- Co at the coincidence interface of Mo(110) with Ta-terminated WC-type TaN(0001), one solute atom per 1.05 nm², matched at 15:14 surface cells, rotated by 0.4°, TaN strained by 1.4% and -0.7%: RPBE (remark: not checked against measurements; an idealized interface, with no sites tried inside the TaN) E_seg,min (from a bulk Mo substitutional site, negative if bound) -0.36 eV